With DFT (LDA), we obtain for Co4GaSn3 (Pmmm) a density of states within about 0.4 eV of the Fermi energy of 0.659 states/eV per atom, an electron spin polarization in an energy window around E$_F$ of -36.53 % and a maximum site-projected spin moment of 0.771 μ_B. Calculations on SrCa$_3$Mg$_6$Ga$_2$ (R3m) with DFT-r2SCAN yield a density of states within about 0.4 eV of the Fermi energy of 0.580 states/eV per atom, a highest phonon frequency at q = 0 for the cell used in the calculation of 303.2 cm-1 and an excess enthalpy over a mechanical mixture of R$\bar{3}$m Ca$_2$Mg$_3$Ga and R$\bar{3}$m Sr$_2$Mg$_3$Ga of 3.189 meV per atom.